Computed values

crystal	case	method	remark	result
hydroxylated m-HfO2(-111) surface (OH coverage: 2.3 nm⁻² terminal, 2.3 nm⁻² bridging)	band of the Mo-C stretch of C bonded to Mo and O (the higher in wavenumber of 2 such; one mode per cell) at the reacting site after the step Mo(CO)6 → Mo(CO)5* + CO, 1.3 nm² cell	rev-vdW-DF2	the product may have lower forms	average bond length for the stretching mode 1.981 Å
Ru(0001), with a quarter layer of O in hcp hollows (2×2)	band of the symmetric Ru-O stretch of O bonded to Hf and two Ru (one mode per cell) at the reacting site after the step HfCl4 → HfCl3* + Cl*, 1.0 nm² cell	r²SCAN+rVV10	the product may have lower forms	average bond length for the stretching mode 2.204 Å; longitudinal interatomic force constant (Cartesian IFC) of the bond 1.9 eV/Å²
(0001) face of beta-Si3N4 carrying 6.0 NH2 sites and 6.0 NH sites per nm²	band of the Si-N stretch of NH2 bonded to Si (mixed with the motion of the slab's own bonds; the lower in wavenumber of 2 such; one mode per cell) at the reacting site after the step N-H* + Hf(NEtMe)4 → N-Hf(NEtMe)3* + HNEtMe, 1.5 nm² cell	r²SCAN+rVV10	the product may have lower forms	average bond length for the stretching mode 1.744 Å; longitudinal interatomic force constant (Cartesian IFC) of the bond 18.4 eV/Å²
GaAs(110), with one OH on each top Ga and one H on each top As	band of the Ga-O stretch of OH bonded to Ga (3 modes per cell) at the reacting site after the step O-H* + SiMe3(NMe2) → O-SiMe3* + HNMe2, 1.4 nm² cell	r²SCAN+rVV10	the product may have lower forms	average bond length for the stretching mode 1.824 Å; longitudinal interatomic force constant (Cartesian IFC) of the bond 16.9 eV/Å²
amorphous SiO2 surface model (OH coverage = 4.1 nm⁻²)	band of the O-H stretch of weakly hydrogen-bonded OH bonded to Si (one mode per cell) at the reacting site before the step O-H* + O-HfI3* → (O)2HfI2* + HI (earlier: HfI4 binds at O-H and loses I as HI), 1.5 nm² cell	r²SCAN+rVV10	one small patch, and a learned potential made the glass	average bond length for the stretching mode 0.969 Å; longitudinal interatomic force constant (Cartesian IFC) of the bond 45.7 eV/Å²; H-bond length d(H···I) 2.75 Å
clean Si0.5Ge0.5(001)-2×1	band of the Si-H stretch of SiH3 bonded to Si (the lower in wavenumber of 2 such; one mode per cell) at the reacting site after the step Si2H6(g) → Si2H5* + H* (at the two atoms of one dimer (bare Si and bare Si)), 2.5 nm² cell	r²SCAN+rVV10	the product may have lower forms	average bond length for the stretching mode 1.492 Å; longitudinal interatomic force constant (Cartesian IFC) of the bond 15.7 eV/Å²
otherwise H-terminated Si(110)	band of the Si-H stretch of SiH bonded to three Si (2 modes per cell) beside the reacting site before the step BH3(g) → BH2* + H* (at two bonded surface atoms (bare Si and bare Si)), 1.3 nm² cell	rev-vdW-DF2	-	average bond length for the stretching mode 1.509 Å
hydroxylated hexagonal La2O3(0001) at a coverage of 10.0 OH per nm²	band of the O-H stretch of OH bonded to three La (7 modes per cell), 1.2 nm² cell	rev-vdW-DF2	one of several forms of this termination	average bond length for the stretching mode 0.972 Å
hydroxylated (0001) surface of α-Al2O3 at a bridging OH coverage of 15.3 nm⁻²	band of the O-H stretch of hydrogen-bonded OH bonded to two Al and Ru (the higher in wavenumber of 2 such; one mode per cell) at the reacting site after the step O-H* + RuCp2 → O-Ru(C5H5)* + CpH, 1.4 nm² cell	GGA-PBEsol	the product may have lower forms	average bond length for the stretching mode 0.984 Å
amorphous InGaZnO4 with 6.9 OH per nm²	band of the O-H stretch of OH bonded to Ga and In (one mode per cell) at the reacting site after the step O-H* + O-SiH2(NHtBu)* → (O)2SiH2* + tBuNH2 (earlier: SiH2(NHtBu)2 binds at O-H and loses NHtBu as tBuNH2), 1.2 nm² cell	GGA-PBEsol	one small patch, and a learned potential made the glass; the product may have lower forms	average bond length for the stretching mode 0.975 Å
bare Mo(110)	band of the symmetric C-H stretch of CH3 bonded to C (2 modes per cell) at the reacting site after the step Ru(dmbd)(CO)3 → Ru(dmbd)(CO)2* + CO* (dmbd = 2,3-dimethylbutadiene), 1.1 nm² cell	GGA-PBEsol	the product may have lower forms	average bond length for the stretching mode 1.106 Å
uncovered InP(110)	band of the antisymmetric C-H stretch of CH3 bonded to Si (6 modes per cell) at the reacting site after the step SiMe3(NMe2) → SiMe3* + NMe2*, 1.5 nm² cell	GGA-PBEsol	the product may have lower forms	average bond length for the stretching mode 1.104 Å